Computed values

When LaNi2SbAs (space group Cmcm) is calculated with r2SCAN, the formation energy is -0.81 eV per atom.